DFT results

[DFT (PBE)] Co2HfSi2 [I4/mmm]: density of states within about 0.2 eV of the Fermi level = 0.494 states/eV per atom
[DFT (PBE)] Fe3Ni2 (0001) surface [R-3m], 8.1 Å film: density of states within about 0.2 eV of the Fermi level = 1.273 states/eV per atom, spin polarisation near the Fermi level = -71.86 %, largest spin moment on one atom = 3.038 μB
[DFT (PBEsol)] ZrMoN2 (11-20) surface [P-6m2], 6.0 Å film: density of states within about 0.2 eV of the Fermi level = 0.918 states/eV per atom
[DFT (r2SCAN)] WReSe4 [Cm]: density of states within about 0.2 eV of the Fermi level = 0.368 states/eV per atom
[DFT (LDA)] RuNi3 [Pmmn], (100) surface, 8.2 Å film: density of states within about 0.2 eV of the Fermi level = 1.738 states/eV per atom
[r2SCAN+rVV10] tetragonal BaFe2As2 (100) surface, 5.9 Å film (remark: doubtful): density of states within about 0.2 eV of the Fermi level = 1.092 states/eV per atom
[revPBE] L12 Pd3Fe [Pm-3m], (111) surface, 8.8 Å film: density of states within about 0.2 eV of the Fermi level = 0.775 states/eV per atom, spin polarisation near the Fermi level = -50.31 %, largest spin moment on one atom = 3.416 μB
[DFT (PBE)] CoFe (11-20) surface [R-3m], 5.0 Å film: density of states within about 0.2 eV of the Fermi level = 1.127 states/eV per atom, spin polarisation near the Fermi level = -63.23 %, largest spin moment on one atom = 2.831 μB
[rev-vdW-DF2] ordered FeS0.5Se0.5 [P4mm]: density of states within about 0.2 eV of the Fermi level = 0.631 states/eV per atom, mean Fermi velocity = 2.725 10⁵ m/s
[DFT (PBEsol)] V3B4 [Immm]: density of states within about 0.2 eV of the Fermi level = 0.410 states/eV per atom
[DFT (PBE)] L10 CoPt (110) surface, 9.4 Å film: density of states within about 0.2 eV of the Fermi level = 1.322 states/eV per atom, spin polarisation near the Fermi level = -69.38 %, largest spin moment on one atom = 2.000 μB
[AM05] tetragonal WSi2 (110) surface [I4/mmm], 6.8 Å film: density of states within about 0.2 eV of the Fermi level = 0.676 states/eV per atom
[DFT (PBEsol)] TiSi2, (001) thin film, about 8 Å thick, with Nb for the outermost Ti: density of states within about 0.2 eV of the Fermi level = 0.768 states/eV per atom
[DFT (PBEsol)] HfTiGe2Si2 [C2], (100) surface, 4.4 Å film: density of states within about 0.2 eV of the Fermi level = 0.652 states/eV per atom
[DFT (LDA)] SrCo2As2 (101) surface [I4/mmm], 3.7 Å film: density of states within about 0.2 eV of the Fermi level = 1.052 states/eV per atom, spin polarisation near the Fermi level = -54.86 %, largest spin moment on one atom = 0.653 μB
[DFT (LDA)] Heusler Ni2MnSn [Fm-3m]: density of states within about 0.2 eV of the Fermi level = 0.704 states/eV per atom, mean Fermi velocity = 4.059 10⁵ m/s, spin polarisation near the Fermi level = -30.51 %, largest spin moment on one atom = 3.280 μB
[DFT (PBE)] WRuN [P4/nmm]: density of states within about 0.2 eV of the Fermi level = 0.723 states/eV per atom
[PBE+D3(BJ)] RhAsI [P3m1], sheet, 1 layer: density of states within about 0.2 eV of the Fermi level = 0.697 states/eV per atom
[DFT (PBE)] ordered Hf0.25Zr0.75 [P6_3/mmc]: density of states within about 0.2 eV of the Fermi level = 0.916 states/eV per atom
[DFT (PBE)] RuP (100) surface [Pnma], 11.0 Å film: density of states within about 0.2 eV of the Fermi level = 0.707 states/eV per atom
[DFT (PBEsol)] Ca2N, (11-20) thin film, about 9 Å thick: density of states within about 0.2 eV of the Fermi level = 0.338 states/eV per atom
[DFT (PBEsol)] CuSe (10-10) surface [P6_3/mmc], 10.1 Å film: density of states within about 0.2 eV of the Fermi level = 0.771 states/eV per atom
[DFT (PBEsol)] HfN (10-10) surface [P6_3/mmc], 8.2 Å film: density of states within about 0.2 eV of the Fermi level = 0.357 states/eV per atom
[WC] TiGa3 (111) surface [Pm-3m], 9.1 Å film: density of states within about 0.2 eV of the Fermi level = 0.374 states/eV per atom